Calculated properties

formula & system & theory & remark & result \\
\hline
rupture of the Si–Cl bond of the post-halogen-etch silicon model cluster Si(SiH3)3–Cl by NH3(aq) & 3 additional explicit water molecules, 1 M etchant, associative mechanism & r2SCAN-D4/SMD//B3LYP-D4 & this method missed its lab check; no saddle was found, so a constrained structure stands in for it & Gibbs energy at 25 °C of the second transition state, where the silicon–chlorine bond breaks, referenced to infinitely separated reactants 51.0 kJ mol⁻¹ \\
aqueous cleavage of the Si-Br bond of Si(SiH3)3-Br (a cluster model of silicon after a halogen's etch) by water (helped by F⁻) & 3 additional explicit water molecules, 1 M etchant, associative mechanism & ωB97M-V/SMD//B3LYP-D4 & this method missed its lab check; in ωB97M-V/SMD it lies below a neighboring minimum, so is no barrier from that side & G_rel of the second TS (Si–Br bond rupture with 2 H transfers, 25 °C, isolated reactants = 0) 6.6 kJ mol⁻¹ \\
splitting of the Zr–N bond of Zr(OH)3-NHZr(OH)3 (a molecular model of the oxidised surface of zirconium nitride) on reaction with HCl in water & microsolvated by 3 additional H2O, c(preassociated etchant) = 1 mol/L, entering ligand first adds to the metal center & ωB97M-V/SMD//B3LYP-D4 & this method missed its lab check; no saddle was found, so a constrained structure stands in for it; includes the metal's uptake of water; the metal may hold too few waters; forms with a further bridge, which can be much lower, were left out & Gibbs energy at 25 °C of the second transition state, where the zirconium–nitrogen bond breaks, referenced to infinitely separated reactants -123.6 kJ mol⁻¹ \\
the aqueous cleavage of the Ge-Si bond of GeH(OH)2-SiH3 (a cluster model of SiGe) by water & 3 further explicit waters, in pure water, direct path with no adduct & ωB97M-V/C-PCM//B3LYP-D4 & this method missed its lab check; in ωB97M-V/SMD it lies below a neighboring minimum, so is no barrier from that side & TS2 free energy vs. free reactants (2 H transfers, 25 °C) 166.5 kJ mol⁻¹ \\
Si–N bond cleavage by aqueous HF2⁻ in the silicon nitride cluster model Si(NH2)3-NHSiH3 & 3 additional explicit water molecules, 1 M etchant, associative mechanism & ωB97M-V/C-PCM//B3LYP-D4 & this method missed its lab check; in ωB97M-V/SMD it lies below a neighboring minimum, so is no barrier from that side & ΔG of TS2 vs. separated reactants (H transfer, 25 °C) 41.1 kJ mol⁻¹ \\
H2O2-mediated cleavage of the Zr–N bond in aqueous solution (O–O bond preserved, oxidised zirconium nitride surface modelled as a ZrF3-NHZr(OH)3 cluster) & plus 3 explicit H2O, etchant conc. 1 M, route beginning with attachment of the incoming group to the metal & ωB97M-V/C-PCM//B3LYP-D4 & this method missed its lab check; in ωB97M-V/SMD it lies below a neighboring minimum, so is no barrier from that side; includes the metal's uptake of water; the metal may hold too few waters; forms with a further bridge, which can be much lower, were left out & ΔG of TS2 vs. separated reactants (H transfer, 25 °C) -203.5 kJ mol⁻¹ \\
the aqueous cleavage of the Si-O bond of Si(OSi(OH)3)2(OH)-OSi(OH)3 (a cluster model of SiO2) by HF & 3 further explicit waters, etchant at 1 mol/L, associative path & LC-ωPBE-D3(BJ)/SMD//B3LYP-D4 & this method missed its lab check; in ωB97M-V/SMD it lies below a neighboring minimum, so is no barrier from that side & G(TS2) − G(separated reactants) for Si–O bond breaking with H transfer at 25 °C 50.8 kJ mol⁻¹ \\
rupture of the Si–Cl bond of the post-halogen-etch silicon model cluster Si(SiH3)3–Cl by HF(aq) & 3 additional explicit water molecules, 1 M etchant, associative mechanism & LC-ωPBE-D3(BJ)/SMD//B3LYP-D4 & this method missed its lab check; no saddle was found, so a constrained structure stands in for it & Gibbs energy at 25 °C of the second transition state, where the silicon–chlorine bond breaks, referenced to infinitely separated reactants 67.9 kJ mol⁻¹ \\
acid-assisted Ge–Cl hydrolysis of Ge(OH)3-Cl in water (acid: H3O⁺) & 3 additional explicit water molecules, 1 M etchant, associative mechanism & PBE0-D3(BJ)/SMD//B3LYP-D4 & this method missed its lab check; in ωB97M-V/SMD it lies below a neighboring minimum, so is no barrier from that side; probably too high, as the hydronium must stay beside the bond & TS2 free energy vs. free reactants (2 H transfers, 25 °C) 61.3 kJ mol⁻¹ \\
NH3-assisted hydrolysis of the Si–F bond in Si(OSiH3)3–F (a cluster model of fluorinated SiO2) in aqueous solution & 3 additional explicit water molecules, 1 M etchant, associative mechanism & r2SCAN-D4/SMD//B3LYP-D4 & this method missed its lab check; in ωB97M-V/SMD it lies below a neighboring minimum, so is no barrier from that side & ΔG of TS2 vs. separated reactants (H transfer, 25 °C) 18.0 kJ mol⁻¹ \\
F⁻-induced Si–N bond scission in SiF3-NHSiH3 (a cluster representing silicon nitride) in water & no further explicit waters, etchant at 1 mol/L, associative path & ωB97M-V/SMD//B3LYP-D4 & this method missed its lab check; no saddle was found, so a constrained structure stands in for it; with so few waters the separated reactants lie too high, so the etchant seems too reactive & Gibbs energy at 25 °C of the second transition state, where the silicon–nitrogen bond breaks, referenced to infinitely separated reactants 104.9 kJ mol⁻¹ \\
the aqueous cleavage of the Si-O bond of Si((CH2)3NH2)(OH)2-OSiH3 (a cluster model of a low-k film or a silane's monolayer) by water & 3 further explicit waters, in pure water, associative path & ωB97M-V/C-PCM//B3LYP-D4 & this method missed its lab check; in ωB97M-V/SMD it lies below a neighboring minimum, so is no barrier from that side & ΔG of TS2 vs. separated reactants (H transfer, 25 °C) 60.1 kJ mol⁻¹ \\